DFT results

interstitial F at the Al-terminated θ-CuAl2(001)/Ta-terminated WC-type TaN(0001) coincidence interface, areal solute density 1/1.08 nm⁻², commensurate 3:15 surface cells, θ = 15°, ε(TaN) = 0.1%, -3.7% by r2SCAN (remark: not checked against measurements; an idealized interface, with no sites tried inside the TaN; the host has moments that may be an artifact; the conductor would break within itself first; the fracture surfaces are metastable) => free-surface segregation energy (interstitial, bulk CuAl2 reference, solute on the TaN fracture face, negative = binding) -1.93 eV